DFT results

| Crystal | Theory | Remark | Result |
|---|---|---|---|
| a single Ru adatom on Cu(110) under 3% of biaxial compression | RPBE | not checked against measurements; the adatom is metastable, as it's lower once it enters or rearranges the surface | minimum activation energy for surface diffusion by hopping 0.353 eV; second-lowest directional hopping barrier for surface diffusion 1.773 eV; adatom–surface atom exchange barrier, E_ex 0.168 eV |
| Ni/Ni(1 ML)/Ru(0001) with the overlayer pseudomorphic, single adatom | DFT-PBEsol | not checked against measurements; it's partly embedded in the top layer; the added element's arrangement is assumed | minimum activation energy for surface diffusion by hopping 0.345 eV; adatom–surface atom exchange barrier, E_ex 0.426 eV |